Task: estimate the HSE result for the sulfur–copper complex (S_O–Cu_i) in monoclinic HfO2 (charge +2, spin 1/2, on the O site with 3 Hf at a mean 2.08 Å, about C1 symmetry, nucleus: Cu with 3 O at 1.91 to 1.95 Å, 1 S at 2.25 Å and 2 Hf at 2.60 to 2.61 Å, part of the defect and with the most spin) (remark: not checked against measurements).
Answer: nuclear quadrupole coupling constant e²qQ/h of ⁶³Cu 12.2 MHz and quadrupole asymmetry parameter 0.54

Task: estimate the PBEsol on HSE06 geometries result for a copper dopant on a silicon site (Cu_Si) in 3C-SiC in F-43m, #216 (3C polytype, charge -1, spin 1, about C3v symmetry, nucleus: Cu with 4 C at 1.99 to 2.02 Å, part of the defect and with the most spin) (remark: not checked against measurements).
Answer: nuclear quadrupole coupling constant e²qQ/h of ⁶³Cu 59.3 MHz